Formula  Symmetry  System  Method  Result  measured
Sc2BiSb  R-3m  -  DFT-r2SCAN  density 6.65 g/cm^3; energy relative to competing phases 9 meV per atom; E_coh per atom 4.20 eV/atom; density of states at the Fermi energy 0.15 per eV per atom  -
Te3Se4  R-3m  -  r2SCAN+rVV10  a-axis plasma frequency 9.81 eV; b-axis plasma frequency 9.81 eV; plasma frequency for light polarized along c 7.81 eV; largest principal value of the plasma frequency tensor 9.81 eV  -
potassium tungsten oxide K12WO6  P2_1/c  -  DFT-r2SCAN  variation of reflectance R with polarisation at 633 nm 19 points; average interband ε_2 from 800 to 2500 nm 5.8; average C_abs/V of a small sphere in water (λ = 700–1350 nm) 58.8 μm² per μm³; average C_abs/V of a small sphere in water (λ = 400–700 nm) 9.4 μm² per μm³  -
sodium lanthanum tantalum oxide Na3LaTa4O12  Im-3  -  DFT-PBEsol  magnetic moment 0.00 μB per atom  -
SrI2·6H2O  P321  gap: G0W0  the Bethe-Salpeter equation (on r2SCAN's bands, from G0W0's gap)  calculated first bright exciton energy (based on the G0W0 gap) 5.39 eV  -
titanium tin telluride Ti4SnTe  I4mm  -  r2SCAN+rVV10  E_form -0.46 eV/atom  -
BeGeB2N4  I-42m  -  DD-RSH-CAM with spin-orbit coupling  calculated band-gap energy 5.33 eV  -
KIn4(PF6)4I  I4  gap: G0W0  the Bethe-Salpeter equation (on r2SCAN's bands, from G0W0's gap)  calculated first bright exciton energy (based on the G0W0 gap) 5.23 eV  -
tantalum aluminum boride TaAlB4  P6/mmm  -  DFT-PBEsol  E_form -0.40 eV/atom  -
mercuric sulfide  Pnma  -  r2SCAN+rVV10  bulk modulus 27 GPa  HgS (α (cinnabar), P3121): bulk modulus 19.4 GPa (298 K)
Ra2ThAu6 intermetallic  P6/mmm  -  linear response in r2SCAN  r2SCAN electron-phonon coupling strength 0.58  -
LaSi3O2(0001) surface  P-3m1  -  DFT-r2SCAN  surface energy 0.83 J m⁻²  -
sodium pentasulfide  Pnma  -  DD-r2SCANH  calculated band-gap energy 3.60 eV  -
La3CuAs2Te2  Fdd2  -  DFT-r2SCAN  rigidity modulus 31 GPa; modulus of elasticity 78 GPa  -
Cs3Lu2Ge3TaTeO16(010) surface  Cm  -  DFT-r2SCAN  ionization potential (IP) 5.00 eV  -
Mn2MgPb2Se3Br4  C2/m  -  r2SCAN+U+rVV10  magnetic moment 0.00 μB per atom  -